Calculated properties

Crystal & Symmetry & Functional & Result \\
\hline
Tm2O3 & Ia-3 & r2SCAN & electron effective mass m* 0.48 m_e \\
Y$_{2}$CuSn$_{4}$ & #38 & r2SCAN & L* 79; a* 0.00; yellowness (b*) 2; colour coordinate C* (CIELAB) 2 \\